compound; symmetry; system; method; remark; result; experimental value
Nb-W compound Nb2W; I4/mmm, no. 139; (001)-oriented surface, 4.9 Å film; HSE; doubtful: it includes the strain energy of another functional's geometry; specific surface energy 2.6 J/m²; -
Hf2Cu2GeSiSb2; P-4m2, no. 115; -; GGA-PBEsol; -; mean density of states in a window of roughly ±0.4 eV centred on E_F 0.251 states/eV per atom; -
Pt-Au compound Pt2Au; I4/mmm, no. 139; (110)-oriented surface, 4.0 Å film; HSE; -; WF 5.7 eV; -
Ag3SeF2; Immm; -; GGA-PBEsol; -; B_0 68 GPa; -
ordered Ag2Al0.25Ga0.75; Cm, no. 8; -; PET-MAD-S 1.6 (machine-learned potential); -; B_0 77 GPa; -
CoPd4Al5; P4/mmm; (110) surface, 8.5 Å film; BLYP; doubtful; WF 4.2 eV; -
La-Ni-Al compound LaNi2Al5; Immm, no. 71; (010)-oriented surface, 10.5 Å film; HSE12s+SOC; -; calculated VBM–CBM gap 0.0 eV; -
Ac2S2Te; P-3m1, no. 164; (11-20)-oriented surface, 7.3 Å film; HISS; -; electron affinity (EA) 2.2 eV; -
ScIn3S6; P21/m; (010) surface, 5.7 Å film; r2SCAN+D3(BJ)-ATM; -; electron affinity (EA) 5.0 eV; -
iron bismuth tin oxide (FeBi2SnO6); P2_1/c, no. 14; -; GGA-PBEsol; without LO-TO splitting; maximum zone-center phonon frequency (no LO-TO splitting) 534 cm⁻¹; -
betaII-Li2MnSiO4; -; Cu_Mn defect, 1 in 4; r²SCAN; doubtful: the moment doesn't fit the electron count, so bands are partly filled on this k-mesh; "net spin magnetization integrated over the cell 15.82 Bohr magnetons; maximum site-projected spin moment 4.231 Bohr magnetons"; -
Fe-Co-Pt-Ni compound FeCo3Pt4Ni6; Pm, no. 6; -; GGA-PBEsol; -; calculated VBM–CBM gap 0.0 eV; -
zirconium tungsten germanide (Zr4WGe3); I4/mcm, no. 140; -; r²SCAN; -; ΔE_f -0.7 eV per atom; -
ScHfCoZn; P4mm; Zr substituting for Hf, 25% Zr; PBEsol+SOC; doubtful; "net spin magnetization integrated over the cell 1.111 Bohr magnetons; maximum site-projected spin moment 0.350 Bohr magnetons"; -
magnesium zinc oxide (MgZn5O6); Pm, no. 6; neutral F_i defect, 24-atom cell, from the pure elements; SevenNet-0 (machine-learned potential); -; ΔE_f -0.4 eV; -
La5In2As; I4/mcm; -; r²SCAN; -; "unit-cell parameter a 8.798 angstrom; c-axis length 12.73 angstrom"; -
magnesium oxide (MgO); P6_3mc, no. 186; (10-10)-oriented surface, 11.3 Å film; GGA-PBEsol; -; specific surface energy 1.6 J/m²; MgO (Fm-3m): mean surface energy 1 J/m² (298 K, in vacuum)
Pd-Pt-Al compound Pd5PtAl2; I4/mmm, no. 139; -; r²SCAN; -; "mean density of states in a window of roughly ±0.4 eV centred on E_F 0.691 states/eV per atom; isotropic shear modulus μ (Hill approximation) 62.76 GPa; polycrystalline Young's modulus (Hill) 170.0 GPa; Hill-averaged Poisson ratio 0.354; longitudinal wave speed c_L in a polycrystal 4.998 km s⁻¹; transverse elastic wave velocity in the polycrystal 2.375 km s⁻¹"; -
barium indium gallium oxide (BaInGaO4); Imma, no. 74; -; LDA; doubtful: it includes the strain energy of another functional's geometry; ΔE_f -2.2 eV per atom; -
pašavaite (Pd3Pb2Te2); -; -; optPBE-vdW; -; mean density of states in a window of roughly ±0.4 eV centred on E_F 0.330 states/eV per atom; -
Ti-W-Mn compound TiW2Mn; F-43m, no. 216; Cr_Mn defect, 1 in 8; BEEF-vdW; doubtful: it includes the strain energy of another functional's geometry; substitution energy 0.3 eV; -
Fe-Co-Pd compound Fe2CoPd9; P4/mmm, no. 123; -; PBEsol+DMFT; -; "largest paramagnetic-state d-shell local moment at long times 3.014 Bohr magnetons; largest instantaneous d-shell magnetic moment 3.118 Bohr magnetons"; -
yttrium osmium nickel germanide (Y2OsNiGe4); Pm, no. 6; -; r2SCAN+rVV10; -; mean density of states in a window of roughly ±0.4 eV centred on E_F 0.466 states/eV per atom; -
EuNiGe3; I4mm; (100) surface, 4.3 Å film; HSE; doubtful: it includes the strain energy of another functional's geometry; specific surface energy 0.9 J/m²; -
Bi3SbP4S4; P1, no. 1; -; r2SCAN+rVV10; -; ΔE_f -0.1 eV per atom; -
Ba4MgIn; P4/mmm; (110) surface, 6.0 Å film; r²SCAN; -; specific surface energy 0.4 J/m²; -
strontium palladium phosphide (SrPdP); P2_13, no. 198; (001)-oriented surface, 12.7 Å film; BEEF-vdW; doubtful: it includes the strain energy of another functional's geometry; specific surface energy 0.9 J/m²; -
Nb4IrPd3Si4; Pm; neutral Si vacancy (site 4 of 4), 24-atom cell; r²SCAN; -; mean density of states in a window of roughly ±0.4 eV centred on E_F 0.500 states/eV per atom; -
Ca4Mg2As2BiSb; Cm, no. 8; -; PET-OMAD-S+D3(BJ) (machine-learned potential); -; "isotropic shear modulus μ (Hill approximation) 26.69 GPa; polycrystalline Young's modulus (Hill) 66.40 GPa; maximum zone-centre phonon frequency ω_max of the modelled cell 296.7 cm⁻¹; ΔE_mix vs. Cmc21 Ca2MgAsSb and Cmc21 Ca2MgAsBi 0.486 meV per atom; Hill-averaged Poisson ratio 0.244; longitudinal wave speed c_L in a polycrystal 4.228 km s⁻¹"; -
zirconium copper phosphide (Zr2Cu2P3); P-1, no. 2; neutral V_Cu defect (6-fold site), 28-atom cell, from the pure elements; HSE; doubtful: it includes the strain energy of another functional's geometry; ΔE_f 0.4 eV; -
CaPd2Ag4; I4/mmm; neutral Ag-on-Pd antisite, 28-atom cell; r²SCAN; -; mean density of states in a window of roughly ±0.4 eV centred on E_F 0.299 states/eV per atom; -
B4TeSe3S4; P1; -; r2SCAN+D3(BJ); -; harmonic average of the effective mass of holes over crystal directions 0.748 m₀; -